Simulation summary

the reaction CH2CHNH2* → CHCHNH2* + H* on Al-terminated Ni2Al3(10-11) was studied in r2SCAN+rVV10//rev-vdW-DF2 (remark: not checked against measurements), where its ΔE of reaction with adsorbates at infinite separation equals 0.09 eV.
the reaction CH3CCCCH2* → CH3CC* + CH2C* on Al/Rh-terminated RhAl(110) precovered with 4.9 AlCl per nm² (1.01 nm² cell) was studied in RPBE//rev-vdW-DF2 (remark: not checked against measurements; an adsorbed state may be short-lived), where its ΔE of reaction with adsorbates at infinite separation equals -0.02 eV.
Within optB88-vdW//rev-vdW-DF2, the reaction Rh(acac)(cod)* + H* → Rh(cod)* + Hacac* on Rh(211) (Hacac: acetylacetone (enol), acac: acetylacetonate, cod: 1,5-cyclooctadiene) (remark: this method puts whole depositions too far uphill) is found to have a ΔE of reaction with adsorbates at infinite separation of -0.52 eV.
Within r2SCAN+rVV10//rev-vdW-DF2, the reaction SiCl* + H* → HCl* + Si* on Si/Ti-terminated Ti5Si3(0001) (remark: not checked against measurements; run without spin, with rev-vdW-DF2's change with spin added; the program warned about an electronic state) is found to have a ΔE of reaction with adsorbates at infinite separation of 2.28 eV.
Within r2SCAN+rVV10, the reaction Si-O + HBr → Si-Br + H-O of one molecule with one Si-O bond in a-Si4O5N2 (mean of representative bonds, n = 3) (remark: this method missed its lab check on reaction energies; a learned potential made the glass; at some sites the attacked bond doesn't fully break) is found to have a ΔE_rxn (vs. free molecule + empty glass, negative = favourable) of 1.68 eV.
Si3H8* → SiH3SiH2* + SiH3* on I-precovered, Si-terminated Mo3Si(110) (5.9 I/nm²) (simulation cell of 1.35 nm² in the surface plane) was studied in optB88-vdW//rev-vdW-DF2 (remark: not checked against measurements; it may split as it lands; an adsorbed state may be short-lived), where its ΔE of reaction with adsorbates at infinite separation equals 0.88 eV.
Within r2SCAN+rVV10//rev-vdW-DF2, ZrCpCl3* + AlI3* → ZrCpCl2* + AlClI3* over the Al-terminated D0₂₃-ZrAl3(110) slab (remark: this method puts whole depositions too far uphill) is found to have a ΔE of reaction with adsorbates at infinite separation of 0.58 eV.
Within RPBE//rev-vdW-DF2, N(CH3)3 loss from AlH3(N(CH3)3)* to give AlH3* + N(CH3)3* on NiAl(100) (Al-terminated) (remark: this method puts whole depositions too far uphill) is found to have a ΔE of reaction with adsorbates at infinite separation of 0.30 eV.
the Al(C2H5)3* + RuF5* → Al(C2H5)3F* + RuF4* step on the (110) surface of RuAl with mixed Al/Ru termination was studied in optB88-vdW//rev-vdW-DF2 (remark: this method puts whole depositions too far uphill; a bond is so stretched that an adsorbate may be little more than its pieces), where its ΔE of reaction with adsorbates at infinite separation equals -1.26 eV.
the decomposition of adsorbed Si(CH3)2(OC(CF3)(CHC(CF3)(O))) to adsorbed Si(CH3)(OC(CF3)(CHC(CF3)(O))) and adsorbed CH3 on Cu(111) was studied in optB88-vdW//rev-vdW-DF2 (remark: not checked against measurements), where its ΔE of reaction with adsorbates at infinite separation equals 0.87 eV.
Within optB88-vdW//rev-vdW-DF2, *CHNH2 → *CNH2 + *H on the Co/Si-terminated CoSi2(110) facet (remark: not checked against measurements) is found to have a ΔE of reaction with adsorbates at infinite separation of 0.48 eV.
Within ωB97M-V//r2SCAN+rVV10, the reaction O-Ru(C5H5)* + H2O → O-Ru(OH)* + CpH (co-reactant's ligand exchange; following O-H* + RuCp2 → O-Ru(C5H5)* + CpH; the grafted Ru is bonded to one O and one OH of the surface) on hydroxylated α-cristobalite SiO2(101) with 4.9 single silanols per nm² (1.63 nm² slab cell) (remark: not checked against measurements; the product has a lower form) is found to have a ΔE_rxn from the separated reactants to the separated products of 2.38 eV, a product-complex energy relative to the separated reactants (products adsorbed, not yet desorbed) of 0.46 eV and a desorption energy of the gaseous product of 1.92 eV.
Within r2SCAN+rVV10, the reaction Si-H + H2S → Si-SH + H2 of one molecule with one Si-H bond in a-SiC:H with 42 at.% H (modeled as Si40C44H60) (one site selected for low TS energy, d(Si–H) = 1.49 Å, attacked Si with 1 H and 3 C neighbors, leaving H with 1 Si) (remark: this method missed its lab check on reaction energies; the glass is a bond-switching model) is found to have a reaction energy E_rxn (w.r.t. the isolated molecule and bare glass, by-product outgassed, negative if downhill) of -0.39 eV.
the dissociation of adsorbed Zr(CH3)2 into adsorbed Zr(CH3) and CH3 on Si-terminated ZrSi2(021) (lattice parameters c < a < b) was studied in RPBE//rev-vdW-DF2 (remark: this method puts whole depositions too far uphill), where its ΔE of reaction with adsorbates at infinite separation equals -0.77 eV.
Within rev-vdW-DF2, CH3CH2I* → C2H5* + I* on Ru(0001) precovered with 0.6 cymene nm⁻² (1.59 nm² cell, cymene: p-cymene) (remark: not checked against measurements) is found to have a ΔE of reaction with adsorbates at infinite separation of -1.53 eV.
Within r2SCAN+rVV10//rev-vdW-DF2, the reaction Mo((CH3)3CN)2(NH2)* → Mo((CH3)3CN)(NH2)* + (CH3)3CN* on Mo/N-terminated β-Mo2N(001) (remark: this method puts whole depositions too far uphill; the program warned about an electronic state) is found to have a ΔE of reaction with adsorbates at infinite separation of -0.02 eV.
The reaction Si-O + H2S → Si-SH + H-O of one molecule with one Si-O bond in methyl-terminated OSG (SiCOH) with Me/Si ≈ 0.33 (Si30C10O55H30 cell) (one typical bond, r = 1.62 Å, θ(Si–O–Si) = 136°, nearest neighbors of attacked Si: 4 O, of leaving O: 2 Si) was studied in r2SCAN+rVV10 (remark: this method missed its lab check on reaction energies; the glass is a bond-switching model), where its ΔE_rxn (vs. free molecule + empty glass, negative = favourable) equals 1.24 eV.
Within rev-vdW-DF2//r2SCAN+rVV10, the reaction O-H* + Si2Cl6 → O-Si(SiCl3)Cl2* + HCl (first ligand exchange; SiCl3 = trichlorosilyl) on hydroxylated anatase TiO2(001), with 4.7 terminal OH per nm² (1.28 nm² cell) (remark: not checked against measurements) is found to have a reaction energy ΔE, separated reactants → separated products, at the most favorable site found of -0.52 eV.
scission of surface-bound WO2(C2H5)Cl into surface-bound WO2Cl and C2H5 on W(110) was studied in optB88-vdW//rev-vdW-DF2 (remark: this method puts whole depositions too far uphill), where its ΔE of reaction with adsorbates at infinite separation equals -0.34 eV.
Within PBE0-D3(BJ) on r2SCAN+rVV10 geometries, the reaction Si-N + H2S → Si-SH + H-N of one molecule with one Si-N bond in a-Si2N2O (lowest of all such bonds tested) (remark: the same calculation in r2SCAN+rVV10 missed its lab check on reaction energies; a learned potential made the glass) is found to have a ΔE_rxn (vs. free molecule + empty glass, negative = favourable) of -1.11 eV.
Within r2SCAN+rVV10//rev-vdW-DF2, the reaction W(CH3)* → W* + CH3* on Si-terminated tetragonal WSi2(112) precovered with 4.8 CH per nm² (simulation cell of 1.24 nm² in the surface plane) (remark: this method puts whole depositions too far uphill; the surface itself rearranges; the layer rearranges into a higher form than its reference, and a lower one may exist) is found to have a ΔE of reaction with adsorbates at infinite separation of -0.27 eV.
The reaction SiH2Cl* → SiHCl* + H* (decomposition of an adsorbed fragment; the group's H moves to a surface Si atom that is three or more bonds from its site, and its Si atom bonds to a surface Si atom that is two bonds from its site) at the two atoms of one dimer (Si-SiH2Cl and Si-Cl) on otherwise clean Si (001)-2×1 surface with −1.5% in-plane lattice strain (2.29 nm² slab cell) was studied in r2SCAN+rVV10 (remark: not checked against measurements; a bare dimer is flat rather than buckled in some state; the reference surface relaxed to a lower form), where its reaction energy (negative = exothermic) equals -0.52 eV and its ΔE_rxn, product at the best site found equals -0.93 eV.
Within r2SCAN+rVV10//rev-vdW-DF2, CH2CHO* + O* -> CH2CO* + OH* on Pt (111) (remark: not checked against measurements) is found to have a ΔE of reaction with adsorbates at infinite separation of -0.59 eV.
Within r2SCAN+rVV10//rev-vdW-DF2, scission of surface-bound CF3C(O)CC(CF3)O into surface-bound CC(CF3)O and CF3CO on Ir(100) (remark: not checked against measurements) is found to have a ΔE of reaction with adsorbates at infinite separation of -0.14 eV.
Within RPBE//r2SCAN+rVV10, the reaction O-AlMe(OiPr)* + O3 → O-AlMe(OCMe2-OOOH)* (oxidant's insertion; following O-H* + AlMe2(OiPr) → O-AlMe(OiPr)* + CH4; the grafted Al is bonded to one O and one OH of the surface) on hydroxylated α-Al2O3(0001), with 15.3 bridging OH per nm² (1.37 nm² cell) (remark: not checked against measurements) is found to have a reaction energy relative to the separated reactants of -1.35 eV and an energy of the product at the best site found, relative to the separated reactants of -1.56 eV.
The reaction In-O + HCl → In-Cl + H-O of one molecule with one In-O bond in a-InGaZnO4 (one 2.09-Å bond chosen as typical, the In under attack bonded to 5 O, the departing O to 1 Ga, 1 Zn and 1 In at 102° and 137° to that bond) was studied in rev-vdW-DF2 on r2SCAN+rVV10 geometries (remark: the same calculation in r2SCAN+rVV10 missed its lab check on reaction energies; a learned potential made the glass; other bonds change too; the search is unsure in glasses with a metal; the molecule falls apart with no barrier; the attacked bond doesn't fully break), where its ΔE_rxn (vs. free molecule + empty glass, negative = favourable) equals 1.21 eV.
The etch step (*Ge)GeH(OH)2 → *GeH + Ge(OH)2(g) (Ge(OH)2 leaving) on H/Ge(111) at a coverage of one H on every top-layer Ge atom (periodic slab with a lateral area of 1.25 nm²) was studied in rev-vdW-DF2//r2SCAN+rVV10 (remark: not checked against measurements), where its ΔE (adsorbed products, before desorption) equals 0.43 eV.
scission of surface-bound Mo(CH2CHCH2)(CO)2 into surface-bound Mo(CH2CHCH2)(CO) and CO on Mo(111) was studied in optB88-vdW//rev-vdW-DF2 (remark: this method puts whole depositions too far uphill), where its ΔE of reaction with adsorbates at infinite separation equals 0.08 eV.
the elementary step SiF4* → SiF3* + F* on RuSi(110) (CsCl structure, Ru/Si termination) precovered with 14.4 Si nm⁻² (simulation cell of 0.97 nm² in the surface plane) was studied in r2SCAN+rVV10//rev-vdW-DF2 (remark: not checked against measurements; the surface itself rearranges), where its ΔE of reaction with adsorbates at infinite separation equals -0.04 eV.
Within rev-vdW-DF2//r2SCAN+rVV10, the etch step *PdBr + *Br → PdBr2(g) (the Pd is an adatom, and takes Br from the terrace) on Pd(111) bearing 1.0 terrace Br per nm² (lateral cell area of 1.05 nm²) (remark: not checked against measurements; another form of the site takes a further ligand with no barrier; its electronic state is in doubt) is found to have a reaction energy with the adsorbed products as the final state of -0.06 eV and a reaction energy to the adsorbed product in its lowest form found of -0.23 eV.
Within PBE0-D3(BJ) on r2SCAN+rVV10 geometries, the reaction La-O + CH3OH → La-OCH3 + H-O of one molecule with one La-O bond in a-La2O3 (mean of representative bonds, n = 2) (remark: the same calculation in r2SCAN+rVV10 missed its lab check on reaction energies; a learned potential made the glass; the search is unsure in glasses with a metal; many such bonds gave no path; at some sites the attacked bond doesn't fully break; at some sites the search may have missed a lower form) is found to have a ΔE_rxn (vs. free molecule + empty glass, negative = favourable) of 0.47 eV.
Within r2SCAN+rVV10//rev-vdW-DF2, the reaction Ni(iPr-dad)* → Ni* + iPr-dad* on Ni/Si-terminated NiSi(010) (axes b < a < c) (iPr-dad: 1,4-diisopropyl-1,4-diazabutadiene) (remark: this method puts whole depositions too far uphill; the surface itself rearranges) is found to have a ΔE of reaction with adsorbates at infinite separation of -0.27 eV.